{"formula": "orthorhombic intermetallic Nb₂Ir₂GaBi", "sg": "Fdd2, #43", "xc": "HSE", "computed largest gap near EF [eV]": 1.100, "computed HOMO-LUMO gap [eV]": 1.100}
{"formula": "orthorhombic Cs₄AgI₃ (cesium silver iodide)", "sg": "Cmmm, #65", "case": "Te_I (site 2 of 2), 1 in 12", "xc": "r2SCANh", "computed largest gap near EF [eV]": 2.382, "net magnetic moment of the simulation cell (spin only) [μB]": 1}
{"formula": "orthorhombic CsGaBr₄ (cesium gallium bromide)", "sg": "Pnma, #62", "case": "neutral V_Br (site 1 of 3), 24-atom cell", "xc": "HSE", "computed largest gap near EF [eV]": 1.655, "computed HOMO-LUMO gap [eV]": 1.586, "net magnetic moment of the simulation cell (spin only) [μB]": 1, "maximum local spin moment [μB]": 0.286}
{"formula": "trigonal Eu₂H₃Br", "sg": "P-3m1, #164", "case": "neutral Heᵢ, 24-atom cell", "xc": "HSE", "computed largest gap near EF [eV]": 1.015, "computed HOMO-LUMO gap [eV]": 1.015, "net magnetic moment of the simulation cell (spin only) [μB]": 56, "maximum local spin moment [μB]": 6.712}
{"formula": "monoclinic Al₆GaAs₆Sb", "sg": "Cm, #8", "case": "neutral V_As (site 3 of 6), 42-atom cell", "xc": "HSE", "computed largest gap near EF [eV]": 0.383, "net magnetic moment of the simulation cell (spin only) [μB]": 1, "maximum local spin moment [μB]": 0.045}
{"formula": "rhombohedral K₃ScCl₆ (potassium scandium chloride)", "sg": "R-3, #148", "case": "Pb_Sc, 1 in 4", "xc": "DFT-LDA", "computed largest gap near EF [eV]": 2.751, "computed HOMO-LUMO gap [eV]": 0.061}
{"formula": "hexagonal NaBeAs (sodium beryllium arsenide)", "sg": "P6₃/mmc, #194", "xc": "TASK", "computed largest gap near EF [eV]": 2.330, "computed HOMO-LUMO gap [eV]": 2.330}
{"formula": "PbFCl-type CaHCl", "sg": "P4/nmm", "case": "neutral H vacancy, 48-atom cell", "xc": "HSE", "computed largest gap near EF [eV]": 3.187, "computed HOMO-LUMO gap [eV]": 1.786, "net magnetic moment of the simulation cell (spin only) [μB]": 1, "maximum local spin moment [μB]": 0.044}
{"formula": "monoclinic CsBeBr₃ (cesium beryllium bromide)", "sg": "C2/m, #12", "xc": "HSE", "computed largest gap near EF [eV]": 6.035, "computed HOMO-LUMO gap [eV]": 6.035}
{"formula": "HgZnS2", "sg": "Pmc21", "case": "Cd substituting for Hg, 25% Cd", "xc": "DSH", "computed largest gap near EF [eV]": 2.216, "computed HOMO-LUMO gap [eV]": 2.216}
{"formula": "orthorhombic Al₃In₂As₃Sb₂", "sg": "Imm2, #44", "xc": "DD-RSH-CAM", "computed largest gap near EF [eV]": 1.058, "computed HOMO-LUMO gap [eV]": 1.058}
{"formula": "trigonal W₂SSeTe₂", "sg": "P3m1, #156", "xc": "HSE", "computed largest gap near EF [eV]": 0.484, "computed HOMO-LUMO gap [eV]": 0.484}
{"formula": "In7GaSe6S2", "sg": "Pm", "case": "neutral O interstitial, 32-atom cell", "xc": "rVV10", "computed largest gap near EF [eV]": 0.271, "computed HOMO-LUMO gap [eV]": 0.271}
{"formula": "AsOF", "sg": "P21/c", "case": "Mg substituting for As, 1 in 8", "xc": "r2SCAN+D3(BJ)", "computed largest gap near EF [eV]": 2.801, "computed HOMO-LUMO gap [eV]": 1.264}
{"formula": "MgVI₄ (magnesium vanadium iodide)", "case": "nanosheet", "xc": "HSE", "computed largest gap near EF [eV]": 3.538, "computed HOMO-LUMO gap [eV]": 3.538, "maximum local spin moment [μB]": 2.823}
{"formula": "trigonal TiSi₃C₄", "sg": "P3m1, #156", "xc": "PBE0-1/3", "computed largest gap near EF [eV]": 2.741, "computed HOMO-LUMO gap [eV]": 2.741}
{"formula": "orthorhombic K₂P₃ (potassium phosphide)", "sg": "Fddd, #70", "case": "neutral V_P (site 1 of 2), 40-atom cell", "xc": "HSE", "remark": "doubtful", "computed largest gap near EF [eV]": 0.863}
{"formula": "monoclinic SnSb₄Se₇", "sg": "P2₁/m, #11", "case": "neutral V_Se (site 7 of 7), 48-atom cell", "xc": "HSE", "computed largest gap near EF [eV]": 0.674, "computed HOMO-LUMO gap [eV]": 0.674}
{"formula": "tetragonal HgZn₄S₅ (mercury zinc sulfide)", "sg": "I-4, #82", "case": "neutral Hg_S (next to 4 Zn), 30-atom cell", "xc": "r²SCAN", "computed largest gap near EF [eV]": 2.118, "computed HOMO-LUMO gap [eV]": 0.225}
{"formula": "ScPbIO6", "sg": "P312", "case": "neutral H interstitial, 27-atom cell", "xc": "GGA-PBEsol", "remark": "doubtful: the result may have an error that comes from the set-up or the analysis", "computed largest gap near EF [eV]": 1.204}
{"formula": "orthorhombic InGa₂Al₄P₇ (indium gallium aluminum phosphide)", "sg": "Imm2, #44", "xc": "PBEsol+D3(BJ)", "computed largest gap near EF [eV]": 1.339, "computed HOMO-LUMO gap [eV]": 1.339}
{"formula": "monoclinic K₂PbHfSe₄ (potassium lead hafnium selenide)", "sg": "P2/m, #10", "case": "neutral V_K (site 1 of 2), 32-atom cell", "xc": "r²SCAN", "computed largest gap near EF [eV]": 0.954, "computed HOMO-LUMO gap [eV]": 0.000}
{"formula": "trigonal Hf₃S₅Te", "sg": "P31m, #157", "xc": "HSE06+D3(BJ)", "computed largest gap near EF [eV]": 1.503, "computed HOMO-LUMO gap [eV]": 1.503}
{"formula": "alpha-quartz GeO2", "sg": "P3121", "xc": "HSE", "computed largest gap near EF [eV]": 5.476, "computed HOMO-LUMO gap [eV]": 5.476, "experiment": "band gap 6.6 eV (hexagonal, quartz type)"}
{"formula": "VInO₄-V", "case": "Ta_V, 1 in 4", "xc": "DD-RSH-CAM", "computed largest gap near EF [eV]": 4.443, "computed HOMO-LUMO gap [eV]": 4.443}
{"formula": "orthorhombic Fr₂CdTe₂ (francium cadmium telluride)", "sg": "Ibam, #72", "case": "Sb_Te, 1 in 12", "xc": "HSE", "computed largest gap near EF [eV]": 1.109, "computed HOMO-LUMO gap [eV]": 1.109, "net magnetic moment of the simulation cell (spin only) [μB]": 1, "maximum local spin moment [μB]": 0.436}
{"formula": "Pb3Cd5S6Te2", "sg": "Cm", "case": "neutral Pb vacancy (next to 1 S and 3 Te), 32-atom cell", "xc": "HSE", "computed largest gap near EF [eV]": 1.432, "computed HOMO-LUMO gap [eV]": 1.432}
{"formula": "hexagonal InGa₃Te₄ (indium gallium telluride)", "sg": "P6₃mc, #186", "xc": "DD-r2SCANH", "computed largest gap near EF [eV]": 1.066, "computed HOMO-LUMO gap [eV]": 1.066}
{"formula": "triclinic MgCd₅HgTe₇ (magnesium cadmium mercury telluride)", "sg": "P1, #1", "case": "I_Te (site 5 of 7), 1 in 14", "xc": "HSE", "computed largest gap near EF [eV]": 1.294, "computed HOMO-LUMO gap [eV]": 0.000}
{"formula": "triclinic Sb₂SnSe₅", "sg": "P1, #1", "case": "neutral V_Se (site 2 of 5), 32-atom cell", "xc": "r2SCAN+D3(BJ)", "computed largest gap near EF [eV]": 1.526, "computed HOMO-LUMO gap [eV]": 1.526}
{"formula": "tetragonal BaCuN (barium copper nitride)", "sg": "P4₂/mmc, #131", "case": "La_Ba, 1 in 8", "xc": "HSE", "computed largest gap near EF [eV]": 0.255, "computed HOMO-LUMO gap [eV]": 0.000}
{"formula": "orthorhombic CsH₂I", "sg": "Pmmn, #59", "xc": "GGA-PBEsol", "computed largest gap near EF [eV]": 4.236, "computed HOMO-LUMO gap [eV]": 4.236}